Formula, Case, Method, Remark, Shortest Mn-Cu contact [angstrom], q_Bader(Mn solute) [e], Additional expansion perpendicular to the boundary plane vs. the clean boundary [angstrom], Magnetic moment at the Mn solute site [Bohr magnetons]
Mn at the Σ7 (321)[-111] symmetric tilt grain boundary in fcc Cu, "substituting for Cu, 4.18 solute atoms per nm²", DFT-r2SCAN, the solute changed the boundary's structure, 2.57, 0.80, 0.08, 4.12